| compound | symmetry | system | functional | remark | volume per atom [A^3/atom] |
|---|---|---|---|---|---|
| orthorhombic Au2 K1 Na1 Se2 | Amm2 | - | MACE-MPA-0+D3(BJ) (machine-learned potential) | doubtful: it relaxed to a cell whose proportions differ from the given one's by over 8% | 26.6 |
| tetragonal Ge2 Si1 | I41/amd | -1% equibiaxial strain in (110) | r²SCAN | - | 21.5 |
| monoclinic In2 S2 Sc1 Te2 | Cm | - | r²SCAN | - | 27.1 |
| tetragonal ordered W0.5Mo0.5Ru | I4/mmm | - | LDA | - | 14.1 |